Calculations on substitutional Pd on the Ti site 4.2 Å below the Si-terminated C49-TiSi2(021) surface (lattice constants in the order a < c < b) with RPBE on rescaled rev-vdW-DF2 geometries (remark: the same calculation in rev-vdW-DF2 missed its lab check on pure metals; the real surface would probably be partly covered by its own adatoms) yield a ΔE_sub (Pd from Pd(s), Ti to Ti(s)) of 2.42 eV and an energy change on moving the impurity to this site from an equivalent site 4.5 Å below the surface of 0.11 eV.
Calculations on an ordered monolayer of the alkyne C20H38 (R-C≡CH → RCC* + ½ H2, R = octadecyl) on bare Rh(111) (4.02 molecules per nm², 1 per cell) with r²SCAN+rVV10 on rev-vdW-DF2 geometries (remark: not checked against measurements) yield a reaction energy per molecule relative to the uncoated surface and gas-phase molecules (negative = favorable) of -3.85 eV and a substrate workfunction (WF) before SAM deposition of 5.24 eV.
Calculations on rocksalt-structured Zn0.67Mg0.33O with substitutional Sc (4.17% of cation sites) and charge-compensating cation vacancies (2.08% of cation sites) (σ = 0, single SQS configuration, Zn29Mg16Sc2O48) with HSE06 on r²SCAN+rVV10 geometries (remark: this method missed its lab check) yield a calculated band gap (counting any defect levels) of 3.6 eV.
Calculations on an O vacancy near the interface of SiO2 on a Si0.75Ge0.25(110) layer strained to the Si lattice (layer: amorphous SiO2, distance from interface 1: 5.1 Å, bonded atoms: 2 Si) with HISS (remark: one site in one model; shallow levels aren't counted) yield a charge state with the lowest formation energy at every Fermi level in the Si0.75Ge0.25 gap of 0.00 e.
Calculations on the etch step (*O)Si(OH)3 + H2O(g) → *OH + Si(OH)4(g) (H2O breaking the last Si-O back bond; once the site has reacted with 2 H2O) on NH2-terminated α-cristobalite SiO2(101) at 4.9 NH2 nm⁻² (lateral cell size: 1.63 nm²) with transition-state theory on r²SCAN+rVV10 (remark: this method missed its lab check on barriers; a lower path may exist; the surface is metastable, as it has a lower form) yield a decadic logarithm of the barrier-crossing frequency per vacant site in s⁻¹ from the gas at 1 Torr and 25 °C of -16.3, a decadic logarithm of the barrier-crossing frequency per vacant site in s⁻¹ from the gas at 1 Torr and 250 °C of -8.9, a decadic logarithm of the barrier-crossing frequency per vacant site in s⁻¹ from the gas at 1 Torr and 600 °C of -4.9, a base-10 logarithm of the first-order rate constant in s⁻¹ for reaction of the adsorbed reactant at 25 °C of -16.0, a base-10 logarithm of the first-order rate constant in s⁻¹ for reaction of the adsorbed reactant at 250 °C of -3.8 and a base-10 logarithm of the first-order rate constant in s⁻¹ for reaction of the adsorbed reactant at 600 °C of 2.6.
Calculations on silver replacing aluminum in B3 aluminum antimonide with r²SCAN+rVV10 (remark: the spin is unsure) yield an unpaired electron number in the q = 0 state of 2, an unpaired electron number in the q = -1 state of 1, an unpaired electron number in the q = -2 state of 0.0, a local magnetic moment on the Ag atom in charge state 0, within its PAW sphere of 0.16 Bohr magnetons and a local magnetic moment on the Ag atom in charge state -1, within its PAW sphere of 0.09 Bohr magnetons.
Calculations on a strontium–vacancy defect pair (Sr_Zr–V_O) in monoclinic zirconium dioxide (charge +1, spin 1/2, on the O site with 3 Zr at a mean 2.09 Å, about C1 symmetry, nucleus: Zr with 7 O at 2.03 to 2.26 Å, 2.17 Å from the atom with the most spin) with DD-PBE0 on HSE06 geometries (remark: this charge is never the stable one; the isotropic part lacks core polarization) yield an anisotropic component (A∥ − A_iso)/2 of the ⁹¹Zr hyperfine tensor of -2.59 MHz.
Calculations on a 2-atom Ru cluster on Si(111), with one CH3 on each top Si atom (lowest form found, unreacted with the surface) with PBEsol (remark: the same calculation in r2SCAN+rVV10 missed its lab check; an atom lies within the surface; the lowest form lies wholly beneath the top layer; the flat form isn't level) yield a per-atom energy with the bulk metal as zero of 1.08 eV and an E_b = (E_slab + n E_atom − E_cluster/slab)/n of 6.69 eV.
Calculations on the Ni_Cu–P_Cu defect pair in copper (Fm-3m, #225) (3.61 Å pair in a 108-site cell, parent sites 3.57 Å apart, 4 host atoms common to both first shells) with r2SCAN yield a relaxation volume change ΔV_rel on pairing of -0.1 Å³, a maximum displacement d_max of the host atoms of 0.03 Å, a partial charge on nickel from Bader analysis of -0.07 e, a shortest Ni-Cu interatomic distance of 2.50 Å, a Ni off-site displacement of 0.03 Å and a partial charge on phosphorus from Bader analysis of -0.56 e.
With r²SCAN+rVV10, we obtain for the band of the rock of NH2 bonded to Si (mixed with the Si-N stretch of NH2 bonded to Si; the higher in wavenumber of 2 such; 4 modes per cell) at the reacting site after the step N-H* + MoF6 → N-MoF5* + HF on β-Si3N4(0001) with 6.0 NH2 and 6.0 NH per nm² (1.5 nm² cell) (remark: not checked against measurements; other bonds also changed, which the equation doesn't show; the product may have lower forms) an out-of-plane IR intensity per cell of 34 km/mol.
With r²SCAN+rVV10//rev-vdW-DF2, we obtain for CH3CNC(CH2)CH2* dissociation to CH2C(CH2)NCCH2* + H* on the CoSi2(110) surface exposing both Co and Si (remark: not checked against measurements; the surface itself rearranges) a ΔE_r (each adsorbed species calculated separately) of 0.06 eV.
Calculations on CH2OH on acac-precovered Ru(0001) (2.5 acac/nm²) (1.59 nm² cell, acac: acetylacetonate) with optB88-vdW//rev-vdW-DF2 (remark: the same calculation in rev-vdW-DF2 missed its lab check on clean surfaces; the clean surface's cell may differ in width) yield a ΔΔE_ads vs. clean surface (positive = weaker binding) of 0.01 eV.
With BEEF-vdW on rev-vdW-DF2 geometries, we obtain for an ordered monolayer of the amine C8H19N (R-NH2 → RNH2*, R = octyl) on unmodified aluminum (111) (3.63 molecules per square nanometre, with 1 in the computational cell) (remark: not checked against measurements; a thicker slab binds a little more weakly) a reaction energy per molecule relative to the uncoated surface and gas-phase molecules (negative = favorable) of -0.99 eV.
With LAK on r²SCAN geometries, we obtain for an O atom (bonded to 2 Ga and 1 Zn; 2.71 Å from the defect) at an O vacancy holding one H (charge +1; as H on metal; the missing O was bonded to 3 Ga and 1 Zn; nearest metals Ga at 1.8 Å, Ga at 2.0 Å, Ga at 2.4 Å, Zn at 2.6 Å and Ga at 3.6 Å) in a-In–Ga–Zn–O with cation ratio In:Ga:Zn = 1:4:1 (remark: such values missed their lab check; a learned potential made the glass) a ¹⁷O QCC (C_Q) of 4.61 MHz.
With r²SCAN+rVV10, we obtain for the etch step *Ga + *OH + HCl(g) → *Ga-Cl + H2O(g) (HCl turning OH into H2O) on GaAs(110), with one OH on each top Ga and one H on each top As (1.35 nm² cell) (remark: the saddle covers only a later part of the step; the surface is metastable, as it has a lower form) a Ga-Cl separation at the saddle point (bond formed in the reaction) of 3.07 Å, an O-H separation at the saddle point (bond formed in the reaction) of 0.99 Å, a r(Cl-H) at the TS, bond broken of 2.03 Å, a r(O-Ga) at the TS, bond broken of 1.95 Å and a lower bound for the TS imaginary mode (magnitude) of 62 cm^-1.
With LDA on r²SCAN+rVV10 geometries, we obtain for a w-Al0.67Sc0.33N(0001) capacitor (W(110) electrodes, shorted, V = 0) (8 cation planes thick, ordered alloy with zigzag chains of the rarer cation, bcc W strained to fit the film, abrupt single-domain model, with 1 N added for each outermost cation at its top interface) (remark: not checked against measurements; an electrode reconstructed; such voltages were far off in lab checks, mostly with the wrong sign) an internal bias voltage at zero displacement field (top minus bottom electron barrier height) of 0.91 V.
With PBEsol ΔSCF on r²SCAN+rVV10 geometries, we obtain for a C atom (in C2H6In; bonded to 3 H and In; C-In 2.17 Å) of the adsorbed product of the step InMe3 → InMe2* + Me* on clean InP(110) (surface concentration Γ = 0.68 nm⁻²) (remark: its lab check passed, but had no case like this; the product may have lower forms) an E_B(C 1s) (adsorbate-free surface E_vac = 0, calibrated to one experimental line) of 288.81 eV.
Calculations on a single N atom inserted into amorphous Ta75Si25 (no ZPVE, mean of per-cell values) with r2SCAN (remark: not checked against measurements; the glass itself settled at a site, which makes this unsure; a most stable site has a host atom moved to another place, and a lower one may have been missed; a learned potential made the glass) yield a solution energy per atom at the energetically most favourable site, relative to N2(g) of -3.04 eV.
Calculations on a tetragonal P4mm PbTiO3(001) slab between two VN(001) contacts held at the same potential (16 cation planes thick, ending in TiO2 below and PbO above, rock-salt VN strained to fit the film, abrupt single-domain model, polarized toward the top interface) with RPBE on r²SCAN+rVV10 geometries (remark: the same calculation in HSE06 missed its lab check; the electrode is strained by up to 5.3%; sensitive to spin; carriers spilled into the film in r2SCAN+rVV10, so barriers and fields reflect a pinned band edge, not the interface; electrons in the film probably pin an interface's barrier) yield an electron Schottky barrier height with polarization pointing away from the interface of 0.04 eV, an n-type SBH (polarization into the interface) of -0.12 eV, a depth of the valence-band maximum below the electrode Fermi level (P away from the interface) of 1.74 eV and a hole Schottky barrier height with polarization pointing toward the interface of 1.89 eV.
Calculations on gaseous IrF3(OH) (name: trifluoro(hydroxo)iridium) with binary-encounter-Bethe (BEB) theory on G0W0 levels//ωB97X-D3(BJ) (remark: not checked against measurements) yield a total electron-impact ionization cross section at 100 eV of 10.6 Å², a total electron-impact ionization cross section at 200 eV of 9.49 Å², a total electron-impact ionization cross section at 500 eV of 6.17 Å² and a total electron-impact ionization cross section at 1000 eV of 3.90 Å².
With LAK on r²SCAN geometries, we obtain for an O atom (bonded to 3 Ga; 3.74 Å from the defect) at an O vacancy with one H 2.0 Å away (charge -1; as H on metal; the missing O was bonded to 1 In and 2 Ga; the metals nearest to the vacant site are In at 1.5 Å, Ga at 2.0 Å, Ga at 2.6 Å, Zn at 3.3 Å and Ga at 3.4 Å) in a-In–Ga–Zn–O with cation ratio In:Ga:Zn = 2:3:1 (remark: such values missed their lab check; a learned potential made the glass; it may ionize in a larger cell; metals trap two of the electrons, and in HSE06 such forms are almost never as stable as charge +1) a ¹⁷O QCC (C_Q) of 4.49 MHz.
Calculations on an isolated slab with 4 metal-atom layers built from bulk ferroelectric Pca21 HfO2 in the (001) orientation (polarization along the c axis, (1×2) surface cell, 1 O²⁻ added to the positive side and 1 removed from the negative side per 52 Å²) with LDA on r²SCAN+rVV10 geometries (remark: not checked against measurements) yield an energy of the uncleaved crystal above the bulk monoclinic phase (space group P21/c) of 48.6 meV per cation.
With ωB97M(2) with measured sublimation enthalpies, we obtain for the reaction WH2Cp2(g) + 2 NH3(g) → W(s) + 4 C2H4(g) + 2 HCN(g) (remark: the same calculation in ωB97M-V missed its lab check) a ΔH_r at 298 K of 3.76 eV.
Calculations on diffusion of the Cu vacancy in bulk θ-CuAl2 with RPBE (remark: the same calculation in r2SCAN missed its lab check) yield a diffusion barrier of 0.66 eV.
With HSE06-D3//r²SCAN+rVV10, we obtain for AlMe2(OiPr) adsorbed on hydroxylated bixbyite In2O3(111), with 3.4 bridging OH per nm² (molecular adsorbate, areal density 0.56 nm⁻²) (remark: not checked against measurements; counts from the monomer, though the vapour can be largely dimers) a ΔE_ads (negative means binding) of -3.12 eV.
With r2SCAN, we obtain for a near-interface Si dangling bond (three Si–C back bonds) in polar-face 4H-SiC/SiO2 after Br addition (depth 0.8 Å in the 4H-SiC, SiO2 on Si-face (0001), interface 1) (remark: one site in one model; shallow levels aren't counted; a lower structure may be missing; its depth differs with its charge) an energetically favoured defect charge q throughout the energy gap of 4H-SiC of 0.00 e.
With r2SCAN, we obtain for a silicon–vacancy defect pair (Si_Hf–V_O) in hafnium orthosilicate (I4_1/amd, #141) (in the q = -2 charge state) (remark: such values missed their lab check, which had only other elements; the frozen core may make Hf's shifts 10 to 20% too large) an initial-state Hf 4f core-level binding energy shift relative to the pristine crystal for an atom 2.9 Å from the defect center of -0.90 eV and an initial-state Hf 4f core-level binding energy shift relative to the pristine crystal for an atom 3.7 Å from the defect center of -0.97 eV.
Calculations on the reaction HCOOH* → COOH* + H* on Mo(321) precovered with 9.0 CO per nm² (1.11 nm² cell) with harmonic transition-state theory on RPBE//rev-vdW-DF2 (remark: the layer rearranges into a higher form than its reference, and a lower one may exist; the layer has a lower arrangement that the search missed; the search may have missed a lower arrangement of the layer) yield a log10 of the site-normalized backward rate constant in s⁻¹ at unit coverages, 300 °C of 7.0.
Calculations on tin replacing zinc in zinc-blende ZnSe (F-43m, #216) (μ_tot(q = +2) = 0 μB, μ_tot(q = +1) = 1 μB) with HSE06 + one-dimensional multiphonon theory (remark: from an extrapolated curve; other routes probably dominate; such values missed their lab check badly, and real capture can be far faster) yield a direct multiphonon-emission cross section for conduction-band electron capture at 300 K, q = +2 of 7.8e-16 cm², a direct multiphonon-emission cross section for conduction-band electron capture at 150 K, q = +2 of 4.2e-17 cm², a direct multiphonon-emission cross section for conduction-band electron capture at 450 K, q = +2 of 4.1e-15 cm², an electron trapping coefficient at 300 K via direct multiphonon emission, trap charge state +2 prior to capture of 2.5e-08 cm³/s and a local Arrhenius activation energy of the electron-capture cross-section σ_n at about 300 K, trap charge +2 before capture of 0.11 eV.
Calculations on (Y, Ge)-codoped ZrO2 in the antipolar Pbca structure (12.5% and 6.25% cation substitution, respectively, with compensating vacancies at 3.12% of O sites) (σ = 0, single SQS configuration, Zr26Y4Ge2O62) with PBEsol (remark: not checked against measurements) yield a calculated band gap (counting any defect levels) of 3.6 eV.
Calculations on NiCl2* → NiCl* + Cl* on Al/Ni-terminated NiAl(110) with 3.2 preadsorbed CH3CH(CH2)CH3 per nm² (periodic surface cell of 0.94 square nanometres) with rev-vdW-DF2 yield a Ni-Cl bond length in the transition state (breaking bond) of 2.58 Å, a rigid-slab imaginary frequency at the first-order saddle point, given as a positive number of 58 cm^-1, a transition-state net Bader charge of the adsorbate of -1.60 e and a ZPE correction to E_a,fwd of -0.02 eV.
With harmonic transition-state theory on r²SCAN+rVV10//rev-vdW-DF2, we obtain for SiHCl3* dissociation to SiHCl2* + Cl* on the Ti5Si3(0001) surface exposing both Si and Ti (remark: the same calculation in rev-vdW-DF2 missed its lab check on barriers; run without spin, with rev-vdW-DF2's change with spin added; the program warned about an electronic state; the saddle has no imaginary mode on a rigid slab; the barrier may be too low, as DFT didn't follow the whole path; it probably has a faster way to split) a log10 of the forward rate coefficient in s⁻¹ at 200 °C of 11.6, a log10 of the forward rate coefficient in s⁻¹ at 300 °C of 11.9, a log10 of the forward rate coefficient in s⁻¹ at 400 °C of 12.1 and a log10 of the site-normalized backward rate constant in s⁻¹ at unit coverages, 300 °C of -5.6.